Computed values

V₄MoS₈ (P6₃/mmc) was studied in r²SCAN, where its 4d orbital population per Mo atom (occupied states) equals 5.0, its molybdenum 4d band centre (filled states only, Fermi level at zero) equals -3.77 eV, its 3d orbital population per V atom (occupied states) equals 3.9, its vanadium 3d band centre (filled states only, Fermi level at zero) equals -2.70 eV, its 3p orbital population per S atom (occupied states) equals 4.4 and its sulfur 3p band centre (filled states only, Fermi level at zero) equals -4.34 eV.
Within r2SCAN+rVV10, C₁₆H₁₆CoN₂O₄ (P1̄) is found to have a 2p orbital population per C atom (occupied states) of 2.6, a centre of gravity of the occupied C 2p states with respect to the top of the valence band of -5.92 eV, a 2p orbital population per O atom (occupied states) of 4.7 and a centre of gravity of the occupied O 2p states with respect to the top of the valence band of -4.35 eV.